## VW (Pm-3m), (110) surface
r2SCAN results
electron work function: 4.88 eV

## Hf2Mn3Si (P63/mmc, No. 194), (21-30) facet
r2SCAN results
electron work function: 3.87 eV

## CoMnTi2 (Fm-3m, No. 225), (331) facet
r2SCAN results
electron work function: 3.90 eV

## V4Rh (C2/m), (20-1) surface
r2SCAN results
electron work function: 3.93 eV

## AlMn2Nb (Fm-3m, No. 225), (210) facet
r2SCAN results
electron work function: 3.98 eV

## N2Ta2Zr (P63/mmc, No. 194), (10-11) facet
PBEsol results
electron work function: 3.73 eV

## O6Os2Ru (Pnnm, No. 58), (011) facet
r2SCAN results
electron work function: 5.04 eV

## AlMnTh (Imma, No. 74), (211) facet
r2SCAN results
electron work function: 3.47 eV

## orthorhombic nickel monosilicide (Pnma, No. 62), (111) facet, ISPIN = 1
r2SCAN results
electron work function: 4.73 eV
lab value: NiSi (Pnma): work function 4.82 eV

## InGaSnGe2Te (Pmma), (111) surface
r2SCAN+rVV10 results
electron work function: 4.35 eV

## MoSi3W2 (P4/nmm, No. 129), (111) facet
r2SCAN results
electron work function: 4.76 eV

## AgBiSr (Pnma, No. 62), (013) facet
r2SCAN+rVV10 results
electron work function: 3.70 eV